A surface Ru atom (bonded to 9 Ru, and to W of the adsorbate; 1.3 Å below the adsorbate-free surface's top heavy atom) beside reacted WCl6 (split into Cl4W (on O and Ru) and 2 × Cl (on Ru)) on Ru(0001), with a quarter layer of O in hcp hollows (2×2) (coverage 0.99 per nm²) was studied in r2SCAN on r2SCAN+rVV10 geometries (remark: other products may be lower), where its ground-state Bader charge of Ru equals -0.07 e and its Bader charge on Ru in the core-hole state, including the charge of the hole equals -0.37 e.